Computed values

Calculations on an In atom (with a share of the trapped electrons; neighbours O at 2.07, 2.11, 2.16 and 2.29 Å; nearest metal Zn at 2.69 Å; 2.02 Å from the defect) at an O vacancy (charge 0; the missing O was bonded to 2 In and 2 Zn; nearest metals Zn at 1.7 Å, In at 1.8 Å, In at 2.0 Å, Zn at 2.4 Å and Zn at 3.1 Å) in amorphous In-Ga-Zn oxide (In:Ga:Zn = 5:1:6) with r²SCAN (remark: a learned potential made the glass) yield an increase in s-electron count within the atomic sphere relative to the same atom without the defect of 0.06.
With r2SCAN+rVV10//rev-vdW-DF2, we obtain for CH3OH(a) → CH3(a) + OH(a) on fluorine-precovered iridium (111) at 13.6 F nm⁻² (cell cross-section 1.03 nm^2) (remark: the same calculation in rev-vdW-DF2 missed its lab check on clean surfaces' barriers; only an estimate, as no saddle converged) a reaction barrier measured from the adsorbed reactant of 1.33 eV, a reverse activation energy relative to the separately adsorbed products of 0.79 eV and a ΔΔE_TS (covered − clean, each vs. gas phase) of -2.40 eV.
With RPBE, we obtain for ruthenium at a substitutional site (Ru_Co) in Co (Fm-3m) a m_loc (solute) of 0.8 μB and a defect-induced change in total magnetic moment of -1.3 μB.
With harmonic transition-state theory on optB88-vdW//rev-vdW-DF2, we obtain for AlClF(a) → AlCl(a) + F(a) on NiAl(110)-Al/Ni (remark: the same calculation in rev-vdW-DF2 missed its lab check on barriers) a log10(k_1/s⁻¹), forward step, T = 200 °C of 5.0, a log10(k_1/s⁻¹), forward step, T = 300 °C of 6.4, a log10(k_1/s⁻¹), forward step, T = 400 °C of 7.4 and a log10 k_b (s⁻¹ per site, unit coverages) at 300 °C of 12.4.